Computed values

Task: estimate the r2SCAN+rVV10 result for TlK2RbI4 in P2/m.
Answer: mean on site force constant (Rb) 31 N/m, mean on site force constant (K) 26 N/m, mean on site force constant (Tl) 21 N/m and mean on site force constant (I) 27 N/m

Q: What does r2SCAN give for AlCaH5 in P21/c?
A: The highest polar longitudinal frequency is 1804 cm-1.

Task: estimate the r2SCAN result for BaB12H12 in P31c.
Answer: refractive indices for light polarised (across c) 1.677 and refractive indices for light polarised (along c) 1.684

Task: estimate the r2SCAN+rVV10 result for demicheleite-(Br) (BiSBr) (at 300 K).
Answer: frequency below which heat is carried (50%) 32 cm-1 and frequency below which heat is carried (90%) 100 cm-1

Task: estimate the r2SCAN result for Pt3PdAg2S8 in P2/m.
Answer: vibrational free energy (50 K) 41 meV/atom, vibrational free energy (100 K) 37 meV/atom, vibrational free energy (200 K) 21 meV/atom, vibrational free energy (298 K) -4 meV/atom, vibrational free energy (600 K) -124 meV/atom and vibrational free energy (1000 K) -340 meV/atom

Task: estimate the r2SCAN+rVV10 result for PdSe2O5 in C2/c.
Answer: rms displacement along one axis at 298 K (Pd) 0.101 Å, rms displacement along one axis at 298 K (Se) 0.102 Å and rms displacement along one axis at 298 K (O) 0.121 Å

Task: estimate the r2SCAN+U result for MnCrGeO6 in P42nm.
Answer: highest phonon frequency 810 cm-1, mean phonon frequency 437 cm-1, Debye temperature of the mean phonon frequency 839 K, widest phonon gap 14 cm-1, zero point energy 81.3 meV/atom and isochoric specific heat at 298 K 0.563 J/(g K)

Q: What does HSE06+SOC give for electrons in SrV2O2F8 in C2/m (remark: The electrons are so heavy that they may hop rather than move in bands, which the calculation assumes)?
A: The Seebeck coefficient at 300 K (doping 1e+18 per cm³) is -788 μV/K, the Seebeck coefficient at 300 K (doping 1e+19 per cm³) is -590 μV/K, the Seebeck coefficient at 300 K (doping 1e+20 per cm³) is -392 μV/K and the Seebeck coefficient at 300 K (doping 1e+21 per cm³) is -199 μV/K.